[r²SCAN+SOC] Na2MgSn [P6_3/mmc]: electronic band gap at the r2SCAN+SOC level = 0.00 eV
[r²SCAN+SOC] K2CaThS4 [P2/m]: electronic band gap at the r2SCAN+SOC level = 2.75 eV
[r²SCAN+SOC] C13H17N3O4 [P-1]: electronic band gap at the r2SCAN+SOC level = 2.29 eV
[r²SCAN+SOC] B-type AlP3O9 [P21/c]: electronic band gap at the r2SCAN+SOC level = 6.81 eV